DFT results

Within M06-SX, PbSn2Mg2Te5 [No. 107] is found to have a computed smallest direct gap of 0.980 eV.